With r²SCAN + T-matrix and Boltzmann transport, we obtain for Mn in an interstitial position (Mn(i)) in diamond (carbon) (charge +1, no free-carrier scattering, 1e20 defects/cm³) (remark: this method missed its lab check on dopants that give free carriers; rough, as a distortion around the defect is nearly unstable) a thermal conductivity (lattice part, 200 K) of 513 W/(m·K), a thermal conductivity (lattice part, 400 K) of 302 W/(m·K) and a thermal conductivity (lattice part, 600 K) of 284 W/(m·K).